First-principles data

Formula  Space group  Case  Theory  Remark  Defect formation energy [eV]
Lu3Pd4  R-3  neutral Pd vacancy (site 2 of 3), 28-atom cell, Lu-rich  PBEsol  -  0.25
Ga4InNAs4  Cm  neutral missing arsenic atom (site 4 of 4), 30-atom simulation cell, with respect to the elemental phases  r²SCAN+D3(BJ)  -  2.78
Zn2ScLa  P4/mmm  neutral zinc interstitial, 32-atom simulation cell, with respect to the elemental phases  HSE06  doubtful: it includes the strain energy of another functional's geometry  1.75
Cu5Pd5B2  F-43m  neutral missing palladium atom (14-fold site), 24-atom simulation cell, with respect to the elemental phases  r²SCAN  -  2.06
Nb2Ta4C3  P31m  neutral tantalum interstitial, 27-atom simulation cell, with respect to the elemental phases  HSE06  doubtful: it includes the strain energy of another functional's geometry  8.63
phosphonium bromide  P4/nmm  neutral hydrogen interstitial, 48-atom simulation cell, with respect to the elemental phases  HSE06+D3(BJ)  doubtful: it includes the strain energy of another functional's geometry  2.45
LaPd2Al3  P6/mmm  neutral Al vacancy, 36-atom cell, from the pure elements  r²SCAN  -  2.11
CrV6Ge  Pm-3  neutral hydrogen interstitial, 32-atom simulation cell, with respect to the elemental phases  r²SCAN  -  -0.23
Co5FeGe3  P63/mcm  neutral antisite germanium on the cobalt sublattice (14-fold site), 36-atom simulation cell, with respect to the elemental phases  PBEsol  doubtful: the cells may differ in a second way, such as a distortion that only some of them made, so their differences needn't come from the stated change  0.65
Al2GaScN4  Cmmm  neutral antisite aluminum on the gallium sublattice, 32-atom simulation cell, with respect to the elemental phases  SCAN+rVV10  doubtful: it includes the strain energy of another functional's geometry  -2.80
AlY3O6  R-3  neutral lithium interstitial, 40-atom simulation cell, with respect to the elemental phases  r²SCAN  -  2.07
PtCaSr  F-43m  neutral missing calcium atom, 48-atom simulation cell, with respect to the elemental phases  PBEsol  doubtful  0.92
AlMg5Ca6  C2/m  neutral missing calcium atom (next to 1 Al, 6 Ca and 7 Mg), 24-atom simulation cell, with respect to the elemental phases  PBEsol  -  1.09
Mg2PdGa8  P4/mmm  neutral Ga vacancy (site 3 of 3), 33-atom cell, from the pure elements  HSE06  doubtful: it includes the strain energy of another functional's geometry  0.51
Ga5In3P2Sb6  Pmm2  neutral missing phosphorus atom (next to 4 Ga), 32-atom simulation cell, with respect to the elemental phases  PET-OMat-S+D3(BJ) (machine-learned potential)  -  1.97
Ti4GeSb7  Pm  neutral missing titanium atom (site 4 of 4), 24-atom simulation cell, with respect to the elemental phases  HSE06  doubtful: it includes the strain energy of another functional's geometry  2.53
Co5Nb4Sb5  I-4  neutral missing cobalt atom (7-fold site), 28-atom simulation cell, with respect to the elemental phases  r²SCAN  -  2.03
Si13C  Imm2  neutral missing silicon atom (site 4 of 7), C-rich case, periodic cell with 28 atoms  r²SCAN  -  3.58
Au6TiZr  C2/m  neutral missing gold atom (next to 8 Au, 3 Ti and 1 Zr), 32-atom simulation cell, with respect to the elemental phases  PBEsol  -  1.37
Pb6S2Se3Te  P-3m1  neutral missing sulfur atom, 36-atom simulation cell, with respect to the elemental phases  PET-MAD-S 1.6 (machine-learned potential)  -  2.74
RhZr6Sb2  P31m  neutral missing antimony atom, 27-atom simulation cell, with respect to the elemental phases  HSE06  doubtful: it includes the strain energy of another functional's geometry  4.89
Sr2Pd4GeBi3  P-4m2  neutral antisite palladium on the bismuth sublattice (5-fold site), 30-atom simulation cell, with respect to the elemental phases  PBEsol  -  1.57
Al2In2PSb3  Pm  neutral missing indium atom (next to 1 P and 3 Sb), 32-atom simulation cell, with respect to the elemental phases  LDA  doubtful: it includes the strain energy of another functional's geometry  1.86
Sn2GeSi2  P1  neutral antisite tin on the germanium sublattice (next to 2 Si and 2 Sn), 30-atom simulation cell, with respect to the elemental phases  PET-MAD-S 1.6 (machine-learned potential)  -  0.11
Ti2MoAlC2  P63mc  neutral Al-on-Ti antisite (3-fold site), 48-atom cell, from the pure elements  rev-vdW-DF2  doubtful: it includes the strain energy of another functional's geometry  1.89
Pd5YMgP2  P4/mmm  neutral oxygen interstitial, 36-atom simulation cell, with respect to the elemental phases  TM  doubtful: it includes the strain energy of another functional's geometry  -0.60
Zr2Hf3S8Te2  P-3m1  neutral missing sulfur atom (site 1 of 4), 45-atom simulation cell, with respect to the elemental phases  r²SCAN  doubtful: it includes the strain energy of another functional's geometry  3.90
AlBN2  P3m1  neutral antisite nitrogen on the aluminum sublattice, 36-atom simulation cell, with respect to the elemental phases  PBEsol  -  6.16
Zn8Hf3Sc  P3m1  neutral antisite scandium on the hafnium sublattice (next to 3 Hf, 1 Sc and 12 Zn), 36-atom simulation cell, with respect to the elemental phases  r²SCAN  -  -0.38
GaCuPdIr  F-43m  neutral missing palladium atom, 32-atom simulation cell, with respect to the elemental phases  r²SCAN  -  1.24
GaInAg2Sr  Imm2  neutral missing strontium atom, 25-atom simulation cell, with respect to the elemental phases  PET-OMat-S (machine-learned potential)  -  2.57
Sr3Pd7In2  C2/m  neutral Pd vacancy (6-fold site), 36-atom cell, from the pure elements  MACE-MPA-0 (machine-learned potential)  -  1.68